Computed values

## α-cristobalite SiO2(101) with 4.9 single silanols per nm², band of the O-H stretch of OH bonded to Hf (the 3rd highest in wavenumber of 3 such; one mode per cell) at the reacting site before the step Hf-O-H* + Hf(NMe2)4 → Hf-O-Hf(NMe2)3* + HNMe2 (earlier: HfCl4 binds at O-H and loses Cl as HCl, then H2O replaces the grafted group's Cl with OH, releasing HCl (three times)), 1.6 nm² cell
GGA-PBEsol results
remark: not checked against measurements
infrared intensity (per cell, field normal to the surface): 23 km/mol